First-principles data

P63mc BeO(10-10) on C2/c Li3TaO4(010); r2SCAN+rVV10; ideal work of separation 0.935 J/m²; minimum interfacial distance 1.69 Å; interface dipole barrier 0.777 eV
RbF(100) [Fm-3m]/NaErS2(10-14) [R-3m]; r2SCAN+rVV10; ideal work of separation 0.733 J/m²; minimum interfacial distance 2.23 Å; interface dipole barrier -3.49 eV
two-layer ScPSe4; r2SCAN+rVV10 (remark: this method failed a lab check: work of separation); W_sep 0.249 J/m²
Na3Sb(10-10) [P63/mmc]/MgCN2(01-12) [R-3m]; r2SCAN+rVV10; ideal work of separation 0.292 J/m²; minimum interfacial distance 2.49 Å; interface dipole barrier -0.244 eV
ZnSe(110) [F-43m]/Ba3As2O8(01-12) [R-3m]; r2SCAN+rVV10; ideal work of separation 0.886 J/m²; minimum interfacial distance 2.02 Å; interface dipole barrier 2.13 eV
Co2Si(001) [Pnma]/K2Te(111) [Fm-3m]; r2SCAN+rVV10 (remark: this method failed a lab check: work of separation); ideal work of separation 0.727 J/m²
P42/mnm GeO2(100) on P42/mnm TiO2(110), fit 3; r2SCAN+rVV10; ideal work of separation 0.399 J/m²; minimum interfacial distance 2.02 Å; interface dipole barrier 0.727 eV
Pnma Ca3AsN(110) on I41/amd ScPO4(100); r2SCAN+rVV10; ideal work of separation 0.880 J/m²; minimum interfacial distance 2.41 Å; interface dipole barrier -1.07 eV